| crystal | space group | method | result |
|---|---|---|---|
| InMgTm | P6̄2m | r2SCAN | density of electronic states at εF 0.13 per eV per atom |
| Nb₃ICl₇ | P3m1 | r2SCAN+rVV10 | modulus of rigidity 14.0 GPa; elastic modulus 35.2 GPa; Poisson's ratio 0.26; ρ_calc 3.94 g/cm^3; B 16.8 GPa; universal elastic anisotropy index 12 |
| PtBaGe₂ | Cmcm | r2SCAN | ε″ (interband, 0.5 eV) 41; ε″ (interband, 0.75 eV) 29; ε″ (interband, 1 eV) 21; ε″ (interband, 1.25 eV) 17; ε″ (interband, 1.5 eV) 16; ε″ (interband, 2 eV) 12 |
| Sn₈MgSr₂ | P4/mmm | r2SCAN | nearest-neighbour bond length d(Mg–Sn) 2.95 angstrom; nearest-neighbour Sn–Sn distance 3.27 angstrom; nearest-neighbour bond length d(Sr–Sn) 3.41 angstrom |
| Ni₆Y₁₂Ge | Im3̄ | r2SCAN | volume per atom 23.8 Å3/atom |
| C₈H₂₀Br₂N₂ | P2₁/c | r2SCAN+rVV10 | density of states effective mass for electrons 1.6 m0; NC (300 K) 5e+19 cm^-3; energy distance from the lowest conduction band to the next 0.06 eV; hole effective mass 4.6 m0; hole DOS mass mdh 5.8 m0; effective density of states in the valence band at room temperature 3.5e+20 cm^-3 |
| NdBaNaSi₃O₉ | P2₁2₁2₁ | r2SCAN | formation energy -3.17 eV atom⁻¹ |
| Gd2YPt2CuIn3 | Amm2 | r2SCAN | PDOS(EF) of indium 5p orbitals per eV per atom of In 0.53 |